Computed values

Calculations on the Si-Ge bond-breaking step in wet etching of SiGe (modeled by the Si(GeH3)(OH)F-GeH3 cluster) by liquid water (microsolvated by 3 additional waters, in pure water, associative channel) with LC-ωPBE-D3(BJ)/SMD//B3LYP-D4 (remark: this method missed its lab check) yield a Gibbs energy of the reactant complex relative to the separated reactants (25 °C) of 9.3 kJ/mol, a Gibbs energy of the first transition state relative to the separated reactants (Si-O forms and 2 H transfers, 25 °C) of 57.2 kJ/mol, a Gibbs energy of the first intermediate relative to the separated reactants (adduct, 25 °C) of 58.4 kJ/mol, a Gibbs energy of the second transition state relative to the separated reactants (Si-Ge breaks, 25 °C) of 84.4 kJ/mol, a Gibbs energy of the second intermediate relative to the separated reactants (with the bond broken and a new group on the center, 25 °C) of 59.9 kJ/mol and a Gibbs energy of the third transition state relative to the separated reactants (2 H transfers, 25 °C) of 60.6 kJ/mol.

With r2SCAN-D4/SMD//B3LYP-D4, we obtain for the splitting of the silicon model compound Si(SiH3)(OH)2-SiH3 at the Si-Si bond by HF in water (no extra explicit waters, [etchant] = 1 mol/L, direct path with no adduct formed) (remark: this method missed its lab check) a Gibbs energy of the reactant complex relative to the separated reactants (25 °C) of 1.4 kJ/mol, a Gibbs energy of the transition state relative to the separated reactants (Si-F forms, Si-Si breaks and H transfer, 25 °C) of 132.9 kJ/mol and a Gibbs energy of the product complex relative to the separated reactants (25 °C) of -134.6 kJ/mol.

Calculations on the aqueous cleavage of the Si-N bond of Si(NH2)(OH)2-NHSiH3 (a cluster model of silicon nitride) by H3PO4 with H3O⁺ (3 further explicit waters, etchant at 1 mol/L, its parts already together, associative path) with LC-ωPBE-D3(BJ)/SMD//B3LYP-D4 (remark: this method missed its lab check) yield a Gibbs energy of the reactant complex relative to the separated reactants (25 °C) of -32.1 kJ/mol, a Gibbs energy of the first transition state relative to the separated reactants (Si-O forms, 25 °C) of -14.0 kJ/mol, a Gibbs energy of the first intermediate relative to the separated reactants (adduct, 25 °C) of -41.5 kJ/mol, a Gibbs energy of the second transition state relative to the separated reactants (H transfer, 25 °C) of -29.1 kJ/mol, a Gibbs energy of the second intermediate relative to the separated reactants (adduct, 25 °C) of -55.5 kJ/mol and a Gibbs energy of the third transition state relative to the separated reactants (Si-N breaks, 25 °C) of -34.6 kJ/mol.

Calculations on the aqueous cleavage of the Si-Si bond of Si(OH)3-SiH2PH2 (a cluster model of phosphorus-doped silicon) by OH⁻ (3 further explicit waters, etchant at 1 mol/L, associative path) with LC-ωPBE-D3(BJ)/SMD//B3LYP-D4 (remark: this method missed its lab check) yield a Gibbs energy of the reactant complex relative to the separated reactants (25 °C) of -11.7 kJ/mol, a Gibbs energy of the first transition state relative to the separated reactants (Si-O forms and H transfer, 25 °C) of 43.7 kJ/mol, a Gibbs energy of the first intermediate relative to the separated reactants (adduct, 25 °C) of 18.8 kJ/mol, a Gibbs energy of the second intermediate relative to the separated reactants (with the bond broken and a new group on the center, 25 °C) of -5.4 kJ/mol, a Gibbs energy of the third transition state relative to the separated reactants (H transfer, 25 °C) of 2.5 kJ/mol and a Gibbs energy of the product complex relative to the separated reactants (25 °C) of -104.8 kJ/mol.

With PBE0-D3(BJ)/SMD//B3LYP-D4, we obtain for the oxidation of SiF3-SiH3 (a cluster analogue of silicon) at its Si-Si linkage by H2O2 plus HCl in aqueous media (microsolvated by 3 additional waters, 1 M etchant with its components preassociated, oxidation via a stepwise route) (remark: this method missed its lab check) a Gibbs energy of the reactant complex relative to the separated reactants (25 °C) of 25.1 kJ/mol, a Gibbs energy of the intermediate relative to the separated reactants (adduct, 25 °C) of 48.4 kJ/mol, a Gibbs energy of the second transition state relative to the separated reactants (2 Si-O bonds form, Si-Si breaks and O-O breaks, 25 °C) of 55.9 kJ/mol and a Gibbs energy of the product complex relative to the separated reactants (25 °C) of -493.6 kJ/mol.

With ωB97M-V/C-PCM//B3LYP-D4, we obtain for the aqueous cleavage of the Si-O bond of Si(NH2)(OH)2-OSiH3 (a cluster model of silicon oxynitride) by HO2⁻ (keeping its O-O bond) (3 further explicit waters, etchant at 1 mol/L, associative path) (remark: this method missed its lab check) a Gibbs energy of the reactant complex relative to the separated reactants (25 °C) of -9.4 kJ/mol, a Gibbs energy of the first transition state relative to the separated reactants (Si-O forms and H transfer, 25 °C) of 37.6 kJ/mol, a Gibbs energy of the first intermediate relative to the separated reactants (adduct, 25 °C) of 4.2 kJ/mol, a Gibbs energy of the second transition state relative to the separated reactants (H transfer, 25 °C) of 20.2 kJ/mol, a Gibbs energy of the second intermediate relative to the separated reactants (adduct, 25 °C) of -0.6 kJ/mol and a Gibbs energy of the third transition state relative to the separated reactants (Si-O forms, 25 °C) of 31.0 kJ/mol.

Calculations on the aqueous cleavage of the Ge-Ge bond of GeH2(GeH3)-GeH3 (a cluster model of germanium) by HF (2 further explicit waters, etchant at 1 mol/L, direct path with no adduct) with ωB97M-V/C-PCM//B3LYP-D4 (remark: this method missed its lab check) yield a Gibbs energy of the reactant complex relative to the separated reactants (25 °C) of 40.6 kJ/mol, a Gibbs energy of the transition state relative to the separated reactants (Ge-F forms, Ge-Ge breaks and 3 H transfers, 25 °C) of 199.7 kJ/mol and a Gibbs energy of the product complex relative to the separated reactants (25 °C) of 39.4 kJ/mol.

With PBE0-D3(BJ)/SMD//B3LYP-D4, we obtain for the aqueous oxidation of the Si-Si bond of SiH3-SiH3 (a cluster model of silicon) by H2O2 with HCl (microsolvated by 3 additional waters, 1 M etchant with its components preassociated, oxidation via a stepwise route) (remark: this method missed its lab check) a Gibbs energy of the reactant complex relative to the separated reactants (25 °C) of 31.9 kJ/mol, a Gibbs energy of the intermediate relative to the separated reactants (adduct, 25 °C) of 134.2 kJ/mol and a Gibbs energy of the product complex relative to the separated reactants (25 °C) of -454.5 kJ/mol.

Calculations on the aqueous cleavage of the Ge-N bond of Ge(OH)3-NHGeH3 (a cluster model of germanium oxynitride) by water (microsolvated by 3 additional waters, in pure water, associative channel) with PBE0-D3(BJ)/SMD//B3LYP-D4 (remark: this method missed its lab check) yield a Gibbs energy of the reactant complex relative to the separated reactants (25 °C) of 5.3 kJ/mol, a Gibbs energy of the first transition state relative to the separated reactants (Ge-O forms and 2 H transfers, 25 °C) of 49.1 kJ/mol, a Gibbs energy of the intermediate relative to the separated reactants (adduct, 25 °C) of 0.2 kJ/mol, a Gibbs energy of the second transition state relative to the separated reactants (Ge-N breaks, 25 °C) of 12.6 kJ/mol and a Gibbs energy of the product complex relative to the separated reactants (25 °C) of 2.7 kJ/mol.

Calculations on the attack of F⁻(aq) that cleaves the Hf–O linkage in Hf(OSiH3)2(OH)–OSiH3 (a molecular model of hafnium silicate) (3 additional explicit H₂O, etchant at 1 mol L⁻¹, path starting with binding of the new group at the metal center) with ωB97M-V/C-PCM//B3LYP-D4 (remark: this method missed its lab check; includes the metal's uptake of water; the metal may hold too few waters; forms with a further bridge, which can be much lower, were left out) yield a Gibbs energy of the reactant complex relative to the separated reactants (25 °C) of -70.1 kJ/mol, a Gibbs energy of the first transition state relative to the separated reactants (Hf-F forms, 25 °C) of -34.1 kJ/mol, a Gibbs energy of the first intermediate relative to the separated reactants (with the bond whole and a new group other than water on the metal, 25 °C) of -108.2 kJ/mol, a Gibbs energy of the second transition state relative to the separated reactants (2 H transfers, 25 °C) of -62.8 kJ/mol, a Gibbs energy of the second intermediate relative to the separated reactants (with the bond whole and a new group other than water on the metal, 25 °C) of -75.8 kJ/mol and a Gibbs energy of the third transition state relative to the separated reactants (Hf-O breaks, 25 °C) of -31.6 kJ/mol.

Calculations on the aqueous cleavage of the Ge-Ge bond of GeH2(GeH3)-GeH3 (a cluster model of germanium) by F⁻ (6 further explicit waters, etchant at 1 mol/L, direct path with no adduct) with PBE0-D3(BJ)/SMD//B3LYP-D4 (remark: this method missed its lab check) yield a Gibbs energy of the reactant complex relative to the separated reactants (25 °C) of 21.4 kJ/mol, a Gibbs energy of the first intermediate relative to the separated reactants (with the bond broken and a new group on the center, 25 °C) of 135.0 kJ/mol, a Gibbs energy of the second intermediate relative to the separated reactants (with the bond broken and a new group on the center, 25 °C) of 137.2 kJ/mol, a Gibbs energy of the third transition state relative to the separated reactants (H transfer, 25 °C) of 149.3 kJ/mol and a Gibbs energy of the product complex relative to the separated reactants (25 °C) of 70.5 kJ/mol.

With ωB97M-V/C-PCM//B3LYP-D4, we obtain for the aqueous cleavage of the Hf-N bond of Hf(NH2)3-NHHf(NH2)3 (a cluster model of a nitrogen-rich nitride of Hf) by OH⁻ (3 further explicit waters, etchant at 1 mol/L, hydrolysis) (remark: this method missed its lab check; includes the metal's uptake of water; the metal may hold too few waters; forms with a further bridge, which can be much lower, were left out) a Gibbs energy of the reactant complex relative to the separated reactants (25 °C) of -321.2 kJ/mol and a Gibbs energy of the transition state relative to the separated reactants (Hf-N breaks, 25 °C) of -226.2 kJ/mol.